Calculations on Hf3S4 [C2/m] with DFT (PBE) (remark: doubtful: it includes the strain energy of another functional's geometry) yield an E_form of -1.5 eV per atom. Calculations on tetragonal HfSiS [P4/nmm] with RPBE (remark: doubtful: it includes the strain energy of another functional's geometry) yield an E_form of -1.0 eV per atom. With r2SCAN meta-GGA, we obtain for tetragonal Mg2CdZnO4 [P4/mmm] (remark: doubtful: it includes the strain energy of another functional's geometry) an E_form of -2.1 eV per atom. Calculations on monoclinic SbGaSe2Te [Pm] with PBE+D3(BJ) yield an E_form of -0.3 eV per atom. Calculations on Cu6HfFeSb4 [I4mm] with WC (remark: doubtful: it includes the strain energy of another functional's geometry) yield an E_form of 0.1 eV per atom. Calculations on TiSnSSe3 [Pm] with PBE+D3(BJ) yield an E_form of -0.7 eV per atom. Calculations on monoclinic HfTiN2Br2 [P21/m] with optB88-vdW yield an E_form of -1.9 eV per atom. Calculations on monoclinic WMoS2Se2 [Pm] with optB88-vdW (remark: doubtful: it includes the strain energy of another functional's geometry) yield an E_form of -0.8 eV per atom. Calculations on rhombohedral InScO3 [R32] with PW91 yield an E_form of -2.7 eV per atom. Calculations on a nanosheet of Hf3SnS6Se2 with WC (remark: doubtful: it includes the strain energy of another functional's geometry) yield an E_form of -1.2 eV per atom. Calculations on monoclinic ZrTiN2 [C2/m] with SevenNet-l3i5 (machine-learned potential) yield an E_form of -1.7 eV per atom. With PET-OMat-S (machine-learned potential), we obtain for orthorhombic ZrTa2C3 [Immm] an E_form of -0.8 eV per atom. With PW91, we obtain for tetragonal W5Ge2Si8 [I4mm] (remark: doubtful: it includes the strain energy of another functional's geometry) an E_form of -0.2 eV per atom. With PET-MAD-S 1.6 (machine-learned potential), we obtain for Pb3Sn2S4Se [R3m] an E_form of -0.6 eV per atom. With PET-OMAD-S (machine-learned potential), we obtain for a nanosheet of Bi4Sb2Te6S3 an E_form of -0.2 eV per atom. Calculations on wolframite-type ScTaO4 with DFT (PBE) yield an E_form of -3.2 eV per atom. With DFT (PBE), we obtain for alpha-GeSe (remark: doubtful: it includes the strain energy of another functional's geometry) an E_form of -0.2 eV per atom. In the lab, it shows a formation enthalpy of -50.3 kJ/mol (298.15 K, fluorine combustion calorimetry). With r2SCAN meta-GGA, we obtain for monoclinic HfZrO4 [C2/m] an E_form of -3.7 eV per atom. With SevenNet-l3i5 (machine-learned potential), we obtain for BiInO3 [Pnma] an E_form of -1.4 eV per atom. Calculations on Cu3Au-type MnNi3 with DFT-LDA (remark: doubtful: it includes the strain energy of another functional's geometry) yield an E_form of 0.0 eV per atom. With PET-OMat-S (machine-learned potential), we obtain for monoclinic SnGe3C4 [Pm] an E_form of 0.6 eV per atom. With PET-MAD-S 1.6 (machine-learned potential), we obtain for monoclinic SiGe [Cm] an E_form of 0.0 eV per atom. Calculations on orthorhombic BaZrTe6 [Amm2] with r2SCAN meta-GGA (remark: doubtful: it includes the strain energy of another functional's geometry) yield an E_form of -0.8 eV per atom. Calculations on K2ReI3Cl3 [Fmm2] with DFT (PBE) yield an E_form of -1.0 eV per atom.